Computed values

formula; symmetry; case; theory; base-10 logarithm of the conduction-band electron concentration (cm⁻³) at T = 300 K; log₁₀ N_D (dissolved donors, cm⁻³); distance of the Fermi level below the conduction band edge (E_c − E_F) at 300 K [eV]
PtTiS4; P-3m1; put: donor, on: anion, density: saturated, kelvin: 300, level: hse06-edges; py-sc-fermi, on r²SCAN+rVV10's energies with HSE06's band edges; 20.9; 20.9; -0.09
orthorhombic Ca₃MgS₄; Cmmm; put: donor, on: cation, density: saturated, kelvin: 300, level: hse06-edges; py-sc-fermi, on r²SCAN's energies with HSE06's band edges; 17.3; 18.9; 0.12